Computed values

compound  space group  system  theory  remark  result
TaVCu6Zn4  I4/mmm  +2.4% shear strain between [110] and [001]  MS-B86bl  -  calculated Eg 0.00 eV
KAgTe  P6_3/mmc, No. 194  -  PBEsol  -  bulk modulus B0 27 GPa
MoPtS3Te  P3m1, No. 156  -  rVV10  -  V/N 21.3 Å³/atom
Mg2CdHgSe4  I-4  -  HSE06  -  V/N 27.7 Å³/atom
K2NaInI4  P2/m, No. 10  uniaxial [010] strain of +1.5%  PBEsol  -  calculated Eg 2.61 eV
RuCo4Al5  P4/mmm, No. 123  -  PBEsol  without LO-TO splitting  highest optical phonon frequency at Γ 419 cm⁻¹
AgScMnCl6  P312, No. 149  in the KScMnCl6 lattice  MACE-MPA-0 (machine-learned potential)  doubtful: it relaxed to a cell whose proportions differ from the given one's by over 8%; without LO-TO splitting  highest optical phonon frequency at Γ 240 cm⁻¹
Hg2Zn3Se4Te  R3m  -0.5% biaxial strain in the (0001) plane  Hartree-Fock  -  calculated Eg 6.22 eV
Sn3Si11  R3m, No. 160  in the Ge3Si11 lattice  HSE06  doubtful  calculated Eg 0.22 eV
Ge3Si7  R3m, No. 160  (0001)-plane biaxial strain: +0.75%  MACE-MPA-0 (machine-learned potential)  -  energy relative to the unstrained structure 1.343 meV atom⁻¹; mean biaxial stress (tension positive) 1.335 GPa
Zr2S2SeTe  P3m1, No. 156  -  rev-vdW-DF2  -  calculated Eg 0.00 eV
AuBO2  Cc, No. 9  in the AgBO2 lattice  evGW0@r²SCAN  -  calculated Eg 2.22 eV